Calculated properties

Sr5Ge2Bi2 [Cmce]
functional: r2SCAN+rVV10
sizes of spin moments (with spin-orbit coupling, Ge): 0.14 μB

lithium manganese neptunium sulfide (Li3Mn2NpS6) [C2/m]
functional: DFT-r2SCAN
sizes of spin moments (with spin-orbit coupling, Mn): 4.11 μB
sizes of spin moments (with spin-orbit coupling, Np): 2.79 μB
net spin moment (with spin-orbit coupling): 11.87 μB per formula unit

sodium yttrium plutonium oxide (Na3Y2PuO6) [C2/m]
functional: DFT-r2SCAN
sizes of spin moments (with spin-orbit coupling, Pu): 4.19 μB

CoSb2F8 [C2/m]
functional: r2SCAN+U+rVV10
sizes of spin moments (with spin-orbit coupling, Co): 2.61 μB
net spin moment (with spin-orbit coupling): 3.00 μB per formula unit

americium aluminum hydride (Am2AlH7) [C2/c]
functional: DFT-r2SCAN
sizes of spin moments (with spin-orbit coupling, Am): 5.76 μB
net spin moment (with spin-orbit coupling): 13.70 μB per formula unit

Fe2Pt2Cu3 intermetallic [C2/m]
functional: DFT-r2SCAN
sizes of spin moments (with spin-orbit coupling, Fe): 3.18 μB
sizes of spin moments (with spin-orbit coupling, Pt): 0.31 μB
net spin moment (with spin-orbit coupling): 6.91 μB per formula unit

CeI2F [P6_3/mmc]
functional: r2SCAN+rVV10
sizes of spin moments (with spin-orbit coupling, Ce): 0.95 μB

TlAg2ReBr8 [P2/m]
functional: r2SCAN+rVV10
sizes of spin moments (with spin-orbit coupling, Re): 1.65 μB

potassium barium neptunium fluoride (K2BaNpF8) [I-4m2]
functional: DFT-r2SCAN
sizes of spin moments (with spin-orbit coupling, Np): 2.53 μB
net spin moment (with spin-orbit coupling): 2.88 μB per formula unit

Ra2MnB6O12 [R-3]
functional: r2SCAN+U
sizes of spin moments (with spin-orbit coupling, Mn): 4.33 μB
net spin moment (with spin-orbit coupling): 5.00 μB per formula unit

francium copper americium sulfide (FrCuAmS3) [Cmcm]
functional: r2SCAN+rVV10
sizes of spin moments (with spin-orbit coupling, Cu): 0.21 μB
sizes of spin moments (with spin-orbit coupling, Am): 5.32 μB
sizes of spin moments (with spin-orbit coupling, S): 0.15 μB

W4Mn3 intermetallic [P6/mmm]
functional: DFT-r2SCAN
sizes of spin moments (with spin-orbit coupling, Mn): 2.46 μB

UGeTe [I4/mmm]
functional: DFT-r2SCAN
sizes of spin moments (with spin-orbit coupling, U): 2.00 μB

MnFe2Co3Sn6 intermetallic [P2/m]
functional: DFT-r2SCAN
sizes of spin moments (with spin-orbit coupling, Mn): 3.22 μB
sizes of spin moments (with spin-orbit coupling, Co): 1.40 μB

scandium zirconium nickel telluride (Sc3Zr3NiTe2) [P-62m]
functional: DFT-r2SCAN
sizes of spin moments (with spin-orbit coupling, Zr): 0.23 μB

(O2)Bi2F6 [Cmce]
functional: r2SCAN+rVV10
sizes of spin moments (with spin-orbit coupling, O): 0.55 μB

PbInTiBr6 [P1]
functional: r2SCAN+U+rVV10
sizes of spin moments (with spin-orbit coupling, Ti): 0.87 μB
net spin moment (with spin-orbit coupling): 1.00 μB per formula unit

UFe2Zn20 intermetallic [Fd-3m]
functional: DFT-r2SCAN
sizes of spin moments (with spin-orbit coupling, U): 2.20 μB
net spin moment (with spin-orbit coupling): 0.96 μB per formula unit

NiAgAu4 intermetallic [P4/mmm]
functional: DFT-r2SCAN
sizes of spin moments (with spin-orbit coupling, Ni): 0.62 μB

sodium copper mercury chloride (Na2CuHgCl6) [P1]
functional: r2SCAN+U+rVV10
sizes of spin moments (with spin-orbit coupling, Cu): 0.58 μB

copper zinc nickel telluride (Cu2ZnNiTe4) [I-42m]
functional: r2SCAN+rVV10
sizes of spin moments (with spin-orbit coupling, Ni): 0.74 μB

Ta2VMo intermetallic [Fm-3m]
functional: DFT-r2SCAN
sizes of spin moments (with spin-orbit coupling, V): 1.56 μB

potassium plutonium chloride (K2Pu2Cl7) [Cmmm]
functional: r2SCAN+rVV10
sizes of spin moments (with spin-orbit coupling, Pu): 4.98 μB
net spin moment (with spin-orbit coupling): 10.72 μB per formula unit

Cu2OsCl6 [R-3]
functional: r2SCAN+rVV10
sizes of spin moments (with spin-orbit coupling, Os): 0.83 μB

BiCm3O3 [C2/m]
functional: DFT-r2SCAN
sizes of spin moments (with spin-orbit coupling, Cm): 6.12 μB

PbCrPuO6 [P-31c]
functional: DFT-r2SCAN
sizes of spin moments (with spin-orbit coupling, Cr): 2.16 μB
sizes of spin moments (with spin-orbit coupling, Pu): 1.49 μB
net spin moment (with spin-orbit coupling): 3.91 μB per formula unit

GdNpO4 [P4/mmm]
functional: DFT-r2SCAN
sizes of spin moments (with spin-orbit coupling, Gd): 6.84 μB
sizes of spin moments (with spin-orbit coupling, Np): 1.81 μB
net spin moment (with spin-orbit coupling): 8.85 μB per formula unit

silver chromium tin selenide (AgCrSnSe4) [Imma]
functional: DFT-r2SCAN
sizes of spin moments (with spin-orbit coupling, Cr): 2.92 μB

Cm3Si2S8Br [C2/c]
functional: DFT-r2SCAN
sizes of spin moments (with spin-orbit coupling, Cm): 6.60 μB
net spin moment (with spin-orbit coupling): 6.84 μB per formula unit

Ba3InCmS6 [R-3c]
functional: r2SCAN+rVV10
sizes of spin moments (with spin-orbit coupling, Cm): 6.53 μB

MnPdAuAl intermetallic [F-43m]
functional: DFT-r2SCAN
sizes of spin moments (with spin-orbit coupling, Mn): 4.11 μB
net spin moment (with spin-orbit coupling): 4.29 μB per formula unit

Ti3TaMn4 intermetallic [Pmmm]
functional: DFT-r2SCAN
sizes of spin moments (with spin-orbit coupling, Ta): 0.29 μB
net spin moment (with spin-orbit coupling): 2.56 μB per formula unit